DFT results

formula & case & method & remark & result \\
\hline
amorphous Al2O3 with 7.2 OH per nm² & reaction [C6H6N]* + Mo(MeCp)(CO)2(NO) → [C6H6N]Mo(MeCp)(CO)(NO)* + CO (Mo(MeCp)(CO)2(NO) = dicarbonyl(methylcyclopentadienyl)(nitrosyl)molybdenum) at a full inhibitor layer of aniline (bound by aniline + OH* → C6H6N* + H2O; 4.5 per nm²), less one molecule per cell,, 1.11 nm² cell & r2SCAN+rVV10 & not checked against measurements; one patch of a glass that a learned potential made; the slab has a lower form & reaction energy (from the separated reactants to the adsorbed products) 0.39 eV; reaction energy (from the separated reactants to the separated products) 0.52 eV \\
conversion of adsorbed CH₂C(CH)CH₂ and adsorbed oxygen into adsorbed CH₂C(C)CH₂ and adsorbed OH on Ru(101̄5) & - & RPBE//rev-vdW-DF2 & not checked against measurements & reaction energy (each species adsorbed separately) -0.44 eV \\
reaction Al(hfac)(CH3)* → Al(hfac)* + CH3* on Al-terminated θ-CuAl2(001) & hfac: hexafluoroacetylacetonate & rev-vdW-DF2 & this method puts whole depositions too far uphill & reaction energy (each species adsorbed separately) 0.93 eV \\
2×1-reconstructed clean Si(001) & reaction SiCl2(g) → SiCl2* (addition to dangling bonds; the Si atom bridges the two sites) at neighbouring atoms of two dimers in one row (bare Si and bare Si), 2.36 nm² simulation cell & HSE06-D3(BJ)//r2SCAN+rVV10 & not checked against measurements; a state with two lone dangling bonds may have a lower, spin-polarized form & reaction energy (from the separated reactants to the product) -2.81 eV \\